DFT results

triplite Mn₂PO₄F was studied in r2SCAN+U, where its B0 equals 111 GPa.

Within r2SCAN+U, VCrFrF₆ (#74) is found to have an intraband plasma frequency of 0.33 eV, an RMS Fermi velocity of 0.72 ×10⁵ m/s, a ρλ of 405 ×10⁻¹⁶ Ω m², a plasma frequency along the direction where it is lowest of 0.14 eV, a largest principal value of ωp of 0.46 eV and a resistivity–mean free path product along the best axis of 278 ×10⁻¹⁶ Ω m².